First-principles data

Calculations on a Ga–N defect pair (Ga_Al–N_O) in alpha-Al2O3 (space group R-3c) (q = -1, point group C1) with PBEsol at r2SCAN's lattice yield an average N–Al bond length over 2 bonds to the defect N of 1.853 angstrom.